Simulation summary

r²SCAN+rVV10 shifted to the HSE06 gap gives RbBeScTe3 (space group Cmcm) a computed energy difference ΔE (absorption onset minus band gap) of 0.12 eV, a lowest photon energy with direct absorption coefficient α_dir ≥ 10 μm⁻¹ of 2.35 eV, a 589 nm absorption coefficient due to k-conserving transitions of 4.1 per μm and an ideal solar conversion efficiency of a 0.5 micron thick PV cell without phonon-assisted absorption of 26.0 %.